First-principles data

crystal & symmetry & system & method & remark & result & experiment \\
\hline
MgSnAsP & I212121 & (013) surface & r2SCAN+rVV10 & - & specific surface energy 0.89 J/m² & - \\
monoclinic Ca$_5$VO$_6$ & C2/m & - & r²SCAN & - & formation energy -3.03 eV/atom & - \\
trigonal LiBa$_2$Sn$_6$ & P$\bar{3}$m1 & - & Eliashberg theory (on r2SCAN's linear response, with PBEsol's spin-orbit correction) & - & intrinsic coherence length ξ$_0$ (r²SCAN, SOC-corrected where applicable) 120 nm; product λ⟨ω²⟩ of EPC constant and mean square phonon frequency in r2SCAN, with any SOC correction 76 meV²; r2SCAN logarithmically averaged phonon energy ħω_log, with the spin-orbit coupling correction if any 7.2 meV & - \\
monoclinic SnW$_2$O$_8$ & P2/c & - & Boltzmann equation in r2SCAN & - & proportion of κ$_L$ due to wave-like phonon tunnelling at 300 K (Boltzmann equation, r2SCAN) 3.44 %; κ$_L$,max/κ$_L$,min at 300 K (r2SCAN, BTE) 1.42; 300 K lattice thermal conductivity (LTC) in the lowest-κ direction from r2SCAN Boltzmann transport calculations 7.73 W/(m·K); average phonon linewidth-to-frequency ratio at 300 K from the Boltzmann transport equation with r2SCAN 1.35 %; Tr(κ$_L$)/3 at 300 K from DFT (r2SCAN) and the Boltzmann transport equation 9.05 W/(m·K) & - \\
triclinic Y$_4$Zr$_3$O$_{12}$ & P$\bar{1}$ & - & phonons at Γ and the response to a field (r2SCAN) & - & static relative permittivity supplied to AMSET 18.9; effective polar-mode energy E$_{po}$ 74 meV & - \\
tetragonal BeHgSn$_2$As$_4$ & I$\bar{4}$2m & (001)-oriented surface & r2SCAN+rVV10 & - & specific surface energy 0.74 J/m² & - \\
Fe3Pd8 & I4/mmm & - & r²SCAN & - & cell volume per atom 14.3 Å3/atom & - \\
tetragonal TiCuGa$_2$ & P4/mmm & - & r²SCAN & - & product λ⟨ω²⟩ of EPC constant and mean square phonon frequency in r2SCAN, with any SOC correction 104 meV²; r2SCAN logarithmically averaged phonon energy ħω_log, with the spin-orbit coupling correction if any 18.4 meV; clean-limit depairing current density 0.00 MA/cm² & - \\
cubic Ta$_3$SiN$_4$ & Pm$\bar{3}$m & - & r²SCAN & - & rms electron velocity at the Fermi level 9.60 10⁵ m/s; plasma frequency for light polarized along a 8.95 eV; ω$_p$,b 8.95 eV; plasma frequency ω$_p$ along c 8.95 eV & - \\
orthorhombic BiZn$_2$VO$_6$ & Pnma & - & r2SCAN+rVV10 & - & theoretical energy band gap 2.88 eV & BiZn2VO6 (phase not stated): band gap 2.4 eV \\
monoclinic PbNb$_5$Se$_8$ & C2/m & - & r²SCAN & the magnetic order is undecided & largest atomic magnetic moment 0.08 μ_B; spontaneous magnetization 0.01 T; absolute spin polarisation at the Fermi level 10 %; FM stabilisation energy against the most favourable competing order 1 meV per magnetic atom & - \\
trigonal barium metatantalate (BaTa$_2$O$_6$) & P$\bar{3}$1m & - & r2SCANh, of the electrons alone, at long wavelengths & - & optical birefringence 0.222; refractive index n 1.887 & - \\